DFT results

the reaction C2H4* → 2 CH2* on Al/Cu-terminated η2-CuAl(001) (axes b < c < a) by harmonic transition-state theory on RPBE//rev-vdW-DF2 (remark: a much lower path may exist) -> log10 of the forward rate constant in s⁻¹ (200 °C) -11.7, log10 of the forward rate constant in s⁻¹ (300 °C) -7.3, log10 of the forward rate constant in s⁻¹ (400 °C) -4.3, log10 of the backward rate constant in s⁻¹ (300 °C, per site at unit coverages) -4.7, log10 of the reaction probability per collision from the gas (300 °C) -17.3
non-crystalline ZrO₂ layer over a non-crystalline Al₂O₃ underlayer, O atom (bonded to 3 Zr at 1.99 to 2.24 Å; 2.4 Å from the defect's centre; 0.7 Å into the amorphous ZrO2 from the interface) at an O vacancy (charge -1; spin moment 1 μB; 1.9 Å into the amorphous ZrO2 from the interface) in a stack by DFT-HSE06 (remark: one small model of the interface) -> intrinsic-atomic-orbital (IAO) charge of O (ground state) -0.75 e
amorphous phase of In-Ga-Zn-O with 1:3:6 cation stoichiometry, O atom (bonded to 1 Ga and 3 Zn at 1.85 to 2.06 Å), quenched sample no. 8, free of defects by LAK on r2SCAN geometries (remark: such values missed their lab check; a learned potential made the glass) -> quadrupole coupling C_Q of ¹⁷O -3.64 MHz
an extra K atom in amorphous TaB2, relaxed from the largest voids, mean over sites by DFT-r2SCAN (remark: this method missed its lab check; a learned potential made the glass; single hops understate the barrier to diffusion) -> barrier of the easiest single hop 1.98 eV, solution energy at the easiest hop's saddle (against bulk K) 7.44 eV
pristine AlN(101̄0), C atom (bonded to O and 2 C, and to N of the surface) of intact adsorbed hexafluoroacetylacetone (enol), θ = 1.08 nm⁻² by r2SCAN ΔSCF on r2SCAN+rVV10 geometries (remark: its lab check passed, but had no case like this; at best metastable, as a reacted form is lower) -> core-level C 1s binding energy (from the vacuum level of the adsorbate-free surface, calibrated to one measured line) 293.32 eV
adsorbate-free Pd (111) facet, O atom (in C5MoO5; bonded to C; O-C 1.16 Å; one of 3 alike) of reacted Mo(CO)6 (split into C5MoO5 (on Pd) and CO (on Pd)), θ = 0.95 nm⁻² by RPBE ΔSCF on r2SCAN+rVV10 geometries (remark: its lab check passed, but had no case like this; other products may be lower) -> core-level O 1s binding energy (from the Fermi level, calibrated to one measured line) 531.25 eV
cubic Si (Fd3̄m), Si-site Co at a full 60° dislocation, Burgers vector 1/2⟨110⟩, line along ⟨110⟩, glide plane (111), core structure: glide set, with a 5/7 ring and its core atoms paired along the line, one defect per 15.4 Å of line by dielectric-dependent r2SCAN hybrid on r2SCAN geometries (remark: the same calculation in r2SCAN missed its lab check) -> binding energy to the dislocation (positive if they attract, Fermi level at mid-gap, charge 0 at the core and -1 in the bulk) 1.70 eV
F₂ on fluorinated bixbyite In₂O₃(111) (3.4 bridging F/nm²), molecularly adsorbed at 0.56 per nm² by rev-vdW-DF2//r2SCAN+rVV10 (remark: not checked against measurements; at best metastable, as a reacted form is lower in r2SCAN+rVV10) -> adsorption energy (negative if bound) -0.48 eV
m-ZrO₂, Ga–Sc defect pair (Ga_Zr–Sc_Zr), charge -1, spin 1/2, about C1 symmetry, nucleus: Sc with 7 O at 2.06 to 2.29 Å, part of the defect, 2.29 Å from the atom with the most spin by DFT-HSE06 (remark: this charge is never the stable one) -> net spin on the atom (in its Voronoi cell) -0.008 electrons, net s spin on the atom (in its PAW sphere) -0.001 electrons, net p spin on the atom (in its PAW sphere) -0.002 electrons, net d spin on the atom (in its PAW sphere) -0.007 electrons
near-interface N vacancy with incorporated F in the Si₃N₄/Si(001) stack, 3.7 Å into the a-Si₃N₄ from interface 1 by DFT-HSE06 (remark: one site in one model; not checked against measurements) -> passivation reaction energy (negative if exothermic) exchanging atoms with F2 molecules (Fermi level at mid-gap of Si) -4.34 eV, passivation reaction energy (negative if exothermic) from HF, releasing 1/2 H2 (Fermi level at mid-gap of Si) -1.44 eV
OH-terminated amorphous SiO₂ (4.1 OH nm⁻²), band of the O-H stretch of hydrogen-bonded OH bonded to Si (the higher in wavenumber of 2 such; one mode per cell) at the reacting site after the step (O)2Hf(NEtMe)2* + H2O → (O)2Hf(NEtMe)(OH)* + HNEtMe (earlier: Hf(NEtMe)4 binds at O-H and loses NEtMe as HNEtMe, then the grafted group loses NEtMe as HNEtMe to another O-H), 1.5 nm² supercell by rev-vdW-DF2 (remark: one small patch, and a learned potential made the glass; the product may have lower forms) -> mean length of the stretching bonds 0.987 Å
protolytic ligand substitution of ZrF₄(g) with (CH₃)₂NNH₂(g) that produces Zr(CH₃N(CH₃)NH)F₃(g) and releases HF(g) by ωB97X-D3(BJ) -> Zr-N distance (new bond in the first product) 2.02 Å, Zr-N Mayer bond order (new bond in the first product) 1.13, Hirshfeld charge on the Zr in the first product 0.86 e, H-F distance (new bond in the second product) 0.93 Å, H-F Mayer bond order (new bond in the second product) 0.97
Ge (Fd3̄m), ordered alloy formed by replacing 1 out of every 16 Ge atoms with Al, neutral Ge₁₅Al supercell, space group F4̄3m, (111)[112̄] shear, all other stress components relaxed by DFT-PBEsol -> true shear stress (at 21% shear strain) 4.54 GPa, true shear stress (at 24.5% shear strain) 4.61 GPa, true shear stress (at 28% shear strain) 4.57 GPa, true shear stress (at 31.5% shear strain) 4.35 GPa
amorphous Ga-Zn oxide (Ga:Zn = 5:1), O atom (bonded to 2 Ga and 1 Zn at 1.81 to 1.97 Å), defect-free, quenched sample 8 by LAK on r2SCAN geometries (remark: such values missed their lab check; a learned potential made the glass) -> quadrupole coupling C_Q of ¹⁷O 5.28 MHz
B-Nb₂O₅ (C2/c), Cu replacing Nb (Cu_Nb) by DFT-r2SCAN (remark: this charge state isn't settled) -> distance from the Cu atom to its nearest neighbour, O (charge +4) 1.80 Å, displacement of the Cu atom from the lattice site (charge +4) 0.42 Å, distance from the Cu atom to its nearest neighbour, O (charge +3) 1.84 Å, displacement of the Cu atom from the lattice site (charge +3) 0.38 Å
cubic ScAl (Pm3̄m), S diffusing interstitially by PBEsol on rescaled r2SCAN geometries (remark: not checked against measurements; the whole cell distorts at a saddle, so it may depend much on the cell's size) -> migration barrier for diffusion in three dimensions (without zero-point energy) 0.98 eV, migration barrier for diffusion in three dimensions (with zero-point energy from r2SCAN) 0.96 eV